r2SCAN meta-GGA run on InGaZnO4 (amorphous, low density, 4.75 g/cm³), In atom (bonded to 5 O; 3.56 Å from the defect) at an O vacancy holding two H (charge 0; as two H on metals; the missing O was bonded to 1 In, 1 Ga and 1 Zn; nearest metals Ga at 2.0 Å, Zn at 2.2 Å, In at 2.2 Å, Ga at 3.0 Å and Zn at 3.7 Å) (remark: not checked against measurements; a learned potential made the glass; with the core hole its sign may differ) finished: initial-state In 1s core-level shift (CLS) from the mean In binding energy in the defect-free film = 0.22 eV, defect-induced initial-state shift in the In 1s binding energy of the same atom = 0.03 eV